Calculated properties

At the SG4 level, Sc<sub>2</sub>LiAgHf<sub>2</sub>Se<sub>8</sub> [Imm2, No. 44] shows a volume of 23.9 Å³/atom.

According to DFT-HSE06, YHOS [P2<sub>1</sub>/m, No. 11] has a volume of 15.5 Å³/atom.

According to HISS, ordered KPbAs<sub>0.5</sub>Sb<sub>0.5</sub> [P3m1, No. 156] has a theoretical widest gap near the Fermi level of 0.683 eV and a theoretical gap between filled and empty levels of 0.683 eV.

At the r2SCAN+rVV10 level, Nb<sub>Pt</sub> in Sn<sub>3</sub>PtS<sub>7</sub>Te [R3m, No. 160] (on 1 of 4 sublattice sites) shows a substitution energy of -1.62 eV.

At the DFT-HSE06 level, Co substituting for Ti (site 2 of 3) in Ti2S3 [R-3] (1 in 12) shows a density of states within about 0.4 eV of the Fermi level of 0.031 states/eV per atom, a spin polarisation near the Fermi level of 15.82 % and a largest spin moment on one atom of 2.006 μB.

At the DFT-r2SCAN level, neutral V<sub>Ti</sub> (site 1 of 2) in Ti<sub>4</sub>CrN<sub>5</sub> [R-3m, No. 166] (simulation box of 40 atoms) shows a density of states within about 0.4 eV of the Fermi level of 0.334 states/eV per atom, a spin polarisation near the Fermi level of -14.62 %, a net spin moment of the cell of 8.296 μB and a largest spin moment on one atom of 2.498 μB.

At the HISS level, a (110)-oriented slab of ordered Rb<sub>0.2</sub>K<sub>0.8</sub>F (t<sub>film</sub> ≈ 11 Å, surface ∥ parent {321}_cubic, outermost K → Na) shows a theoretical smallest direct gap of 7.123 eV.

At the DFT-HSE06 level, the (0001) YLuO<sub>3</sub> surface [R-3, No. 148] (t<sub>film</sub> = 14.9 Å) shows a theoretical band gap of 3.46 eV.

According to DFT-PBEsol, N<sub>O</sub> (4-fold site) in NaBiZr<sub>2</sub>O<sub>6</sub> [R3, No. 146] (on 1 of 18 sublattice sites) has a substitution energy of 5.18 eV.

At the DFT (LDA) level, the (11-20) CaCu<sub>2</sub>Al surface [R3m, No. 160] (t<sub>film</sub> = 10.4 Å) shows a work function of 3.97 eV.

According to PET-OMAD-S (machine-learned potential), Na3LuAs2 [C2/m, no. 12] has a volume of 21.6 Å³/atom.

At the DFT-HSE06 level, MgS2 [Pa-3] shows a formation energy of -1.04 eV/atom.

At the PBEsol+SOC level, the (110) rock-salt PuTe surface (t<sub>film</sub> = 4.3 Å) shows a density of states within about 0.2 eV of the Fermi level of 3.582 states/eV per atom, a largest spin moment on one atom of 5.308 μB and a largest orbital moment on one atom, in size of 2.517 μB.

At the DFT-HSE06 level, the (100) Sr<sub>3</sub>BiS<sub>4</sub> surface [I4/mmm, No. 139] (t<sub>film</sub> = 12.0 Å) (remark: doubtful) shows a work function of 3.43 eV.

At the DFT-HSE06 level, neutral Ir<sub>In</sub> in La<sub>3</sub>IrIn<sub>3</sub>Sn<sub>2</sub> [P31m, No. 157] (relative to the pure elements, supercell of 27 atoms) (remark: doubtful: it includes the strain energy of another functional's geometry) shows a formation energy of 1.11 eV.

According to SCAN+rVV10, the (100) Ba<sub>4</sub>As<sub>2</sub>O surface [I4mm, No. 107] (t<sub>film</sub> = 7.6 Å) has a work function of 2.57 eV.

At the DFT-PBEsol level, La<sub>2</sub>Ni<sub>3</sub>PdAu<sub>3</sub> [Cm, No. 8] shows a formation energy of -0.51 eV/atom.

At the DFT-PBEsol level, Hf2AlN [R-3m] shows a density of states within about 0.2 eV of the Fermi level of 0.333 states/eV per atom, a mean Fermi velocity of 5.046 10⁵ m/s, a shear modulus (Hill average) of 93.73 GPa, a Young's modulus (Hill average) of 234.8 GPa, an elastic constant C11 of 310.9 GPa and an elastic constant C12 of 68.94 GPa.

According to DFT-r2SCAN, the (010) surface of Sr2GeNAs [P21/m] (3.9 Å film) has an ionization energy of 3.65 eV.

According to DFT-r2SCAN, MgLu<sub>2</sub>TiO<sub>6</sub> [R-3, No. 148] has a hole mass (harmonic mean over directions) of 0.995 m_e.

According to BEEF-vdW, the (010) CdZn<sub>2</sub>O<sub>3</sub> surface [Cc, No. 9] (t<sub>film</sub> = 10.1 Å) (remark: doubtful: it includes the strain energy of another functional's geometry) has a surface energy of 0.91 J/m2.

According to DFT-PBEsol, the (11-20) surface of RuPt2Au [R-3m] (5.5 Å film) has a work function of 5.17 eV.

According to DFT-HSE06, ordered Cd<sub>0.25</sub>Hg<sub>0.75</sub>Se [I-42m, No. 121] has a volume of 29.4 Å³/atom.

According to DFT-HSE06, the (11-20) SrHOI surface [P6<sub>3</sub>mc, No. 186] (t<sub>film</sub> = 4.2 Å) has an ionization energy of 6.84 eV.